First-principles data

WC predicts that manganese (No. 225) (at 6 GPa) (remark: doubtful: it includes the strain energy of another functional's geometry) has an enthalpy relative to the bcc phase of -82.74 meV per atom.